Simulation summary

## InGaZnO<sub>4</sub> (indium gallium zinc oxide) [P2/m], N at the O position, with its cations ordered, on the O site with 3 In + 1 Zn neighbours at a mean 2.12 Å, net spin 0 μB at charge +5 and 1 μB at charge +4
HSE06 hybrid DFT results
remark: it has rearranged away from the named sites; an unsure charge correction; such values missed their lab check
reorganization energy in charge state +5, from the optimized geometry of charge state +4: 1.42 eV
Huang–Rhys factor for lattice relaxation after the charge-state change +4 → +5, evaluated in charge state +5: 44
effective phonon energy at charge +5, +5/+4 configuration coordinate: 29 meV
reorganization energy in charge state +4, from the optimized geometry of charge state +5: 1.60 eV
Huang–Rhys factor for lattice relaxation after the charge-state change +5 → +4, evaluated in charge state +4: 48
effective phonon energy at charge +4, +5/+4 configuration coordinate: 30 meV